Computed values

Compound & System & Method & Remark & Result \\
\hline
near-interfacial oxygen vacancy in the Al$_2$SiO$_5$/GaN(0001) system & 3.3 Å into the amorphous Al2SiO5 from interface 1, the Ga face, (0001), of GaN against Al2SiO5, at a site bonded to 2 Al + 1 Si & HSE06 & one site in one model; a metastable level; this method missed its lab check & thermodynamic charge transition level ε(+1/0) referenced to the GaN valence band maximum 1.72 eV; conduction band minimum of GaN minus the (+1/0) charge transition level 1.49 eV; Fermi level above the amorphous Al$_2$SiO$_5$ VBM at which charge states +1 and 0 have equal formation energy 2.55 eV; E$_C$ − E$_t$ (+1/0, a-Al$_2$SiO$_5$) 3.16 eV \\
O vacancy with added H near the interface of SiO$_2$ on the polar faces of GaN & 1.4 Å into the amorphous SiO2 from interface 2, the N face, (000-1), of GaN against SiO2 & HISS & one site in one model; a metastable level in HSE06; its depth differs with its charge; the same calculation in HSE06 missed its lab check & thermodynamic charge transition level ε(0/-1) referenced to the GaN valence band maximum 3.43 eV \\
•N≡Ga3 dangling bond with an added F, near the interface of Si$_3$N$_4$ on polar-face GaN & 1.0 Å into the GaN from interface 2, the N face, (000-1), of GaN against Si3N4 & r2SCAN & one site in one model; a lower structure may be missing; the passivant doesn't stay bonded at the defect; the defect moves or rebonds away from this site; its depth differs with its charge; the same calculation in HSE06 missed its lab check & thermodynamic charge transition level ε(-1/-2) referenced to the GaN valence band maximum 1.09 eV \\